| compound | system | functional | remark | result |
|---|---|---|---|---|
| amorphous gallium zinc oxide with an atomic Ga:Zn ratio of 2:1 | O atom (bonded to 2 Ga and 1 Zn; 3.70 Å from the defect) at an O vacancy (charge 0; the missing O was bonded to 3 Ga; nearest metals Ga at 1.6 Å, Ga at 1.7 Å, Zn at 3.4 Å, Zn at 3.4 Å and Ga at 3.5 Å) | r²SCAN | such values missed their lab check; a learned potential made the glass; includes a lasting rearrangement of the glass | ¹⁷O NMR quadrupolar coupling parameter C_Q 5.93 MHz; electric field gradient asymmetry parameter 0.41 |
| amorphous indium zinc oxide with an atomic In:Zn ratio of 5:1 | O atom (bonded to 4 In at 2.17 to 2.29 Å), quenched sample no. 4, free of defects | r²SCAN | such values missed their lab check; a learned potential made the glass | ¹⁷O NMR quadrupolar coupling parameter C_Q 2.66 MHz; electric field gradient asymmetry parameter 0.25 |
| amorphous mixed oxide of indium, gallium and zinc in the atomic proportions 3:1:1 | O atom (bonded to 3 In; 3.61 Å from the defect) at an O vacancy holding two H (charge +2; as one H on metal and a hydroxyl; the missing O was bonded to 3 In and 1 Zn; nearest metals In at 2.1 Å, In at 2.2 Å, Zn at 2.7 Å, In at 2.7 Å and Zn at 2.9 Å) | r²SCAN | such values missed their lab check; a learned potential made the glass | ¹⁷O NMR quadrupolar coupling parameter C_Q 5.78 MHz; electric field gradient asymmetry parameter 0.45 |
| amorphous form of Ga2O3 | O atom (bonded to 3 Ga; 2.49 Å from the defect) at an O vacancy with one H 2.3 Å away (charge -1; as H on metal; the missing O was bonded to 3 Ga; the metals nearest to the vacant site are Ga at 1.0 Å, Ga at 1.7 Å, Ga at 3.0 Å, Ga at 3.5 Å and Ga at 3.6 Å) | LAK on r2SCAN geometries | such values missed their lab check; a learned potential made the glass; metals trap two of the electrons; includes a lasting rearrangement of the glass | ¹⁷O NMR quadrupolar coupling parameter C_Q 5.78 MHz |
| amorphous mixed oxide of indium, gallium and zinc in the atomic proportions 10:1:1 | O atom (bonded to 3 In and 1 Zn at 1.97 to 2.34 Å), quenched sample no. 6, free of defects | HSE06 on r2SCAN geometries | such values missed their lab check; a learned potential made the glass; the sign means little, as η is near 1 | ¹⁷O NMR quadrupolar coupling parameter C_Q -1.90 MHz |
| amorphous mixed oxide of indium, gallium and zinc in the atomic proportions 2:1:3 | O atom (neighbours Zn at 1.89 Å (which has 3 O), Zn at 1.89 Å (4 O), In at 2.00 Å (5 O); 2.52 Å from the defect) at an O vacancy holding one H (charge -1; as H on metal; the missing O was bonded to 2 In and 2 Zn; nearest metals Zn at 1.7 Å, In at 1.8 Å, Zn at 2.0 Å, In at 2.4 Å and In at 3.5 Å) | LAK on r2SCAN geometries | such values missed their lab check; a learned potential made the glass; it may ionize in a larger cell; metals trap two of the electrons, and in HSE06 such forms are almost never as stable as charge +1 | ¹⁷O NMR quadrupolar coupling parameter C_Q 4.27 MHz; electric field gradient asymmetry parameter 0.21 |
| amorphous indium zinc oxide with an atomic In:Zn ratio of 1:1 | O atom (bonded to 2 In and 2 Zn; 3.20 Å from the defect) at an O vacancy (charge 0; the missing O was bonded to 2 In and 2 Zn; nearest metals In at 1.4 Å, Zn at 1.7 Å, In at 2.6 Å, Zn at 2.7 Å and Zn at 3.0 Å) | HSE06 on r2SCAN geometries | such values missed their lab check; a learned potential made the glass; it may ionize in a larger cell | ¹⁷O NMR quadrupolar coupling parameter C_Q -2.69 MHz |
| amorphous mixed oxide of indium, gallium and zinc in the atomic proportions 1:2:1 | O atom (bonded to 1 In, 1 Ga and 1 Zn; 1.65 Å from the defect) at interstitial H (charge +1; as a hydroxyl; nearest metals Ga at 2.4 Å, Ga at 2.4 Å, Zn at 2.6 Å, Zn at 2.7 Å and In at 2.8 Å) | HSE06 on r2SCAN geometries | such values missed their lab check; a learned potential made the glass | ¹⁷O NMR quadrupolar coupling parameter C_Q 3.71 MHz |
| amorphous In-Ga-Zn oxide (In:Ga:Zn = 1:3:6) | O atom (bonded to 1 In, 1 Ga and 1 Zn at 1.84 to 2.10 Å), defect-free, quenched sample 7 | r²SCAN | such values missed their lab check; a learned potential made the glass | ¹⁷O NMR quadrupolar coupling parameter C_Q 4.75 MHz; electric field gradient asymmetry parameter 0.16 |
| amorphous gallium zinc oxide with an atomic Ga:Zn ratio of 5:1 | O atom (bonded to 3 Ga; 2.63 Å from the defect) at interstitial H (charge -1; as H on metal; nearest metals Ga at 1.6 Å, Ga at 2.3 Å, Ga at 2.6 Å, Ga at 3.0 Å and Ga at 3.2 Å) | LAK on r2SCAN geometries | such values missed their lab check; a learned potential made the glass; usually not the lowest form at this charge | ¹⁷O NMR quadrupolar coupling parameter C_Q 5.81 MHz |
| amorphous In-Zn oxide (In:Zn = 1:2) | O atom (bonded to 2 In and 2 Zn at 1.95 to 2.29 Å), defect-free, quenched sample 6 | HSE06 on r2SCAN geometries | such values missed their lab check; a learned potential made the glass | ¹⁷O NMR quadrupolar coupling parameter C_Q -1.87 MHz |
| amorphous In-Zn oxide (In:Zn = 1:3) | O atom (bonded to 1 In and 3 Zn at 1.97 to 2.18 Å), defect-free, quenched sample 7 | r²SCAN | such values missed their lab check; a learned potential made the glass | ¹⁷O NMR quadrupolar coupling parameter C_Q 3.57 MHz; electric field gradient asymmetry parameter 0.37 |
| amorphous mixed oxide of indium, gallium and zinc in the atomic proportions 4:1:1 | O atom (bonded to 3 In and 1 Ga; 2.53 Å from the defect) at an O vacancy holding one H (charge +1; as H on metal; the missing O was bonded to 2 In, 1 Ga and 1 Zn; nearest metals Ga at 1.6 Å, Zn at 2.1 Å, In at 2.4 Å, In at 2.5 Å and Ga at 3.2 Å) | r²SCAN | such values missed their lab check; a learned potential made the glass | ¹⁷O NMR quadrupolar coupling parameter C_Q 2.11 MHz; electric field gradient asymmetry parameter 0.56 |
| amorphous mixed oxide of indium, gallium and zinc in the atomic proportions 1:1:2 | O atom (bonded to 1 In, 1 Ga and 1 Zn; 3.65 Å from the defect) at an O vacancy (charge +2; the missing O was bonded to 1 Ga and 3 Zn; nearest metals Zn at 2.1 Å, Zn at 2.3 Å, Ga at 2.9 Å, Zn at 2.9 Å and Zn at 3.4 Å) | r²SCAN | such values missed their lab check; a learned potential made the glass | ¹⁷O NMR quadrupolar coupling parameter C_Q -4.79 MHz; electric field gradient asymmetry parameter 0.73 |
| amorphous In-Ga oxide (In:Ga = 1:5) | O atom (bonded to 2 In and 2 Ga; 4.00 Å from the defect) at an O vacancy with two H 4.2 and 7.2 Å away (charge +2; as one H on metal and a hydroxyl; the missing O was bonded to 3 Ga; the metals nearest to the vacant site are Ga at 1.9 Å, Ga at 2.2 Å, Ga at 2.3 Å, Ga at 3.0 Å and Ga at 3.0 Å) | r²SCAN | such values missed their lab check; a learned potential made the glass | ¹⁷O NMR quadrupolar coupling parameter C_Q -2.22 MHz; electric field gradient asymmetry parameter 0.67 |
| amorphous In-Ga oxide (In:Ga = 2:1) | O atom (bonded to 2 In and 2 Ga; 2.70 Å from the defect) at interstitial H (charge -1; as H on metal; nearest metals Ga at 1.7 Å, In at 2.2 Å, In at 2.8 Å, Ga at 2.9 Å and Ga at 3.1 Å) | LAK on r2SCAN geometries | such values missed their lab check; a learned potential made the glass; the structure isn't a minimum in HSE06; usually not the lowest form at this charge; the sign means little, as η is near 1 | ¹⁷O NMR quadrupolar coupling parameter C_Q -2.80 MHz |